Computed values

PET-OMat-S (machine-learned potential) gives orthorhombic calcium titanium oxide CaTi2O4 in Cmcm, No. 63 (strained +1.5% in shear between [100] and [001]) a strain energy per atom of 0.729 meV atom⁻¹ and a shearing stress of 1.391 GPa.